First-principles data

cubic Ca2Sn (Fm-3m) was studied in DFT-r2SCAN, where its lowest Γ-point phonon frequency excluding acoustic modes (imaginary reported as negative) equals 148.2 cm-1, its mean phonon thermal conductivity κph at a temperature of 300 K equals 6.214 W m-1 K-1 and its average lattice thermal conductivity of the isotopically pure crystal at 300 K equals 6.409 W m-1 K-1. Within PET-MAD-S 1.6 (machine-learned potential), Ga3Al2PAs4 (R3m) is found to have a stiffness matrix element C44 of 36.31 GPa, a Hill-averaged Poisson ratio of 0.247, a Vickers hardness predicted by an empirical model of 6.277 GPa, a longitudinal wave speed cL in a polycrystal of 5.291 km/s, a polycrystalline transverse sound velocity of 3.068 km/s and a Debye temperature (elastic) of 360.0 K. La2Ir (Pnnm, no. 58) was studied in DFT-HSE06 (remark: doubtful), where its V/N equals 33.9 Å3/atom. Within DFT-PBEsol, MgCdZn4Se6 (Pmm2, no. 25) is found to have a V/N of 23.9 Å3/atom. Within DFT-HSE06, BaIn2PbO6 (R-3) (remark: without LO-TO splitting) is found to have a top zone-centre optical mode of 529 cm-1. Within DFT-PBEsol, Ca2LaBiO6 (C2/m, no. 12) (on the lattice of Ca2LaNbO6) (remark: without LO-TO splitting) is found to have a top zone-centre optical mode of 681 cm-1. CsHSe (I4mm, no. 107) was studied in vdW-DF2, where its lowest Γ-point phonon frequency excluding acoustic modes (imaginary reported as negative) equals 67.12 cm-1. Ca3LaFe4C4 (I4mm, no. 107) (-1.5% biaxial strain in the (100) plane, other dimensions held) was studied in SevenNet-0 (machine-learned potential), where its lowest Γ-point phonon frequency excluding acoustic modes (imaginary reported as negative) equals 66.88 cm-1. Zr3TaC (Pm-3m) was studied in DFT-HSE06, where its density of states N(E) averaged over approximately EF ± 0.2 eV equals 0.822 states/eV per atom, its polycrystalline shear modulus in the Voigt-Reuss-Hill approximation equals 88.29 GPa, its VRH Young's modulus equals 223.1 GPa, its stiffness matrix element C11 equals 271.9 GPa, its stiffness matrix element C12 equals 100.1 GPa and its stiffness matrix element C44 equals 89.90 GPa. InPS2Se2 (P1) was studied in N12, where its mean electronic dielectric constant ε∞ equals 6.039 and its directionally averaged long-wavelength refractive index equals 2.458. dicobalt silicide (Co2Si) (Fm-3m, no. 225) was studied in HISS, where its theoretical electronic band gap equals 0.00 eV. In the lab, Co2Si (Pnma) shows a band gap of 0 eV (metallic, no gap). cubic inverse perovskite Ca3GeO (at 4 GPa) was studied in DFT-PBEsol (remark: doubtful), where its lowest Γ-point phonon frequency excluding acoustic modes (imaginary reported as negative) equals 120.1 cm-1.